Calculated properties

formula & symmetry & case & method & remark & result \\
\hline
bare Si0.5Ge0.5(100), with buckled dimers (p(2×2)) & - & surface Si atom (bonded to 2 Si and Ge, and to S of the adsorbate; 0.7 Å below the adsorbate-free surface's top heavy atom) beside intact adsorbed EtSH, coverage 0.82 per nm² & r²SCAN on r²SCAN+rVV10 geometries & one random arrangement of the alloy & Bader charge of Si (ground state) 0.18 e; Bader charge of Si (with the core hole, counting its charge) -0.65 e \\
bare (0001) β-Si$_3$N$_4$ & - & Si atom (bonded to H and 3 Cl, and to N of the surface) of intact adsorbed SiHCl3, coverage 0.67 per nm² & r²SCAN on r²SCAN+rVV10 geometries & the surface is metastable, as it has a lower form; at best metastable, as a reacted form is lower; less sure, as electrons probably drifted into a level that the hole pulls down & Bader charge of Si (with the core hole, counting its charge) 2.05 e; adsorbate's gain of Bader electrons with the core hole (which overstates the charge transfer) 0.57 \\
4H-SiC & P6$_3$mc & nearest-neighbor Mg$_\text{Si}$–V$_\text{C}$ pair, 4H polytype, charge 0, on the C site with 4 Si at 1.88 to 1.90 Å and the Si site with 4 C at 1.88 to 1.89 Å & DFT-r2SCAN & the vacancy's electrons may be shared out unevenly & Bader charge of Si (mean over 3 atoms 2.4 Å from the defect's centre) 2.12 e; Bader charge of C (one atom 2.5 Å from the defect's centre) -2.74 e; Bader charge of C (mean over 2 atoms 2.6 Å from the defect's centre) -2.74 e; Bader charge of C (one atom 2.9 Å from the defect's centre) -2.71 e; Bader charge of C (mean over 4 atoms 3.2 Å from the defect's centre) -2.71 e; Bader charge of Si (mean over 2 atoms 3.2 Å from the defect's centre) 2.75 e \\